First-principles data

CsNaZn2P2 (P-3m1)
functional: PET-OMat-S (machine-learned potential)
atomic volume: 24.6 Å3/atom

Ca3Zn2Ga (P4/mmm)
functional: DFT-r2SCAN
length of lattice vector a: 3.627 Å
c-axis length: 11.10 Å
calculated density: 3.647 g cm⁻³
mean nearest-neighbour distance: 3.156 Å
shortest center-to-vertex distance in the Ga coordination polyhedron: 3.163 Å
largest Ga–ligand distance in the first coordination shell: 3.163 Å

white tin (Sn), (110) in-plane biaxial strain of -1%
functional: DFT-PBEsol
resistivity ρ at 300 K: 9.1 μΩ cm
measured: unstrained Sn (β (white tin), tetragonal, I41/amd): resistivity 11.5 μΩ cm (293 K)

HfSn4S6Se4 (P3m1), (0001) in-plane biaxial strain of -1.5%
functional: r2SCAN+D3(BJ)
E(ε) − E(0): 5.314 meV per atom
average in-plane normal stress (+ tensile, − compressive): -2.429 GPa

FeBe3 (P4/mmm), +1.6% [110] uniaxial strain, lateral dimensions fixed
functional: rev-vdW-DF2
remark: not the ground state
total magnetic moment per atom: 0.00 Bohr magnetons per atom

Ni3O8 (R-3)
functional: DFT (LDA)
remark: not the ground state
total magnetic moment per atom: 0.00 Bohr magnetons per atom

Al2TeSe (R3m), lattice fixed to that of Ga2TeSe
functional: evGW@r2SCAN
theoretical electronic band gap: 1.81 eV

Na3YO3 (Pm-3m)
functional: OFR2
formation energy per atom: -2.17 eV per atom